We ran DFT-PBE on K₂BaSnSe₄ in I-42d and found that its ΔEf is -1.20 eV atom⁻¹. When Pb3FeAs8O24 in P-31m is calculated with r²SCAN+U+rVV10, the ΔEf is -1.46 eV atom⁻¹. When CaFe₃Ti₄O₁₂ in Im-3 is calculated with DFT-r2SCAN, the ΔEf is -2.73 eV atom⁻¹. When CoNbBr₆ in C2 is calculated with r²SCAN+U+rVV10, the ΔEf is -0.88 eV atom⁻¹. When LiAuBr₄ in C2/c is calculated with HSE06+D3, the ΔEf is -0.67 eV atom⁻¹. When RaLu₂O₄ in Cmcm is calculated with DFT-HSE06, the ΔEf is -3.24 eV atom⁻¹. We ran DFT-PBE on Li3Bi in Pm-3n and found that its ΔEf is -0.53 eV atom⁻¹. Measurements on Li3Bi (Fm-3m) find a formation enthalpy of -232.3 kJ/mol. When Cs3(SeO4)F in P-43m is calculated with r²SCAN+rVV10, the ΔEf is -1.87 eV atom⁻¹. When Ni7Al2O10 in P-3m1 is calculated with r²SCAN+U, the ΔEf is -1.74 eV atom⁻¹. We ran r²SCAN+U on NaPdCrF6 in R3 and found that its ΔEf is -2.48 eV atom⁻¹. When Co2Ga5Ge in C2/m is calculated with DFT-r2SCAN, the ΔEf is -0.09 eV atom⁻¹. We ran r²SCAN+U on Tl₃TiF₆ in Immm and found that its ΔEf is -2.63 eV atom⁻¹. When Mn₆PdBi₆ in P-62m is calculated with DFT-r2SCAN, the ΔEf is -0.04 eV atom⁻¹. We ran r²SCAN+rVV10 on RhSCl in P3m1 and found that its ΔEf is -0.79 eV atom⁻¹. When LiV₃O₆ in P1 is calculated with r²SCAN+U, the ΔEf is -2.47 eV atom⁻¹. We ran DFT-r2SCAN on AuGaSn in P4/nmm and found that its ΔEf is -0.11 eV atom⁻¹. We ran r²SCAN+D4 on C2N4S2 in C2/m and found that its ΔEf is 0.36 eV atom⁻¹. When TmVO₄ (thulium vanadate) in I4₁/a is calculated with DFT-PBE, the ΔEf is -3.01 eV atom⁻¹. When Pd₂Cu₅Sn in P4/mmm is calculated with DFT-r2SCAN, the ΔEf is -0.10 eV atom⁻¹. We ran DFT-r2SCAN on HfAu₂ in I4/mmm (no spin) and found that its ΔEf is -0.59 eV atom⁻¹. We ran r²SCAN+U on Ca2FeTaO6 in Fm-3m and found that its ΔEf is -2.92 eV atom⁻¹. When SrSnN₂ in I-42d is calculated with PBE0, the ΔEf is -0.34 eV atom⁻¹. We ran DFT-r2SCAN on MnAl₂Te₄ in Amm2 and found that its ΔEf is -0.54 eV atom⁻¹. When K2FeO3 in P21/c is calculated with DFT-r2SCAN, the ΔEf is -1.66 eV atom⁻¹. When K₂HfF₆ (potassium hexafluorohafnate) in Cmcm is calculated with DFT-r2SCAN, the ΔEf is -3.71 eV atom⁻¹. When La₆MgInC₂ in P4/mmm is calculated with r²SCAN+rVV10, the ΔEf is -0.28 eV atom⁻¹. When Be₄AlBN₂ in R-3m is calculated with DFT-PBE, the ΔEf is -0.41 eV atom⁻¹. We ran PBE0 on LiBF₄ (lithium tetrafluoroborate) in Cmcm and found that its ΔEf is -3.10 eV atom⁻¹. Experimentally, LiBF4 (P3121) has a formation enthalpy of -1838.4 kJ/mol (298 K). When YMnCo₄ in P6₃mc is calculated with DFT-r2SCAN, the ΔEf is -0.12 eV atom⁻¹. When Rb2SF6 in P-3m1 is calculated with DFT-r2SCAN, the ΔEf is -2.23 eV atom⁻¹. When Lu2NiIrO6 in P21/c is calculated with r²SCAN+U, the ΔEf is -2.49 eV atom⁻¹. When SiP₂O₇ (silicon pyrophosphate) in P2₁/c is calculated with DFT-r2SCAN, the ΔEf is -2.44 eV atom⁻¹.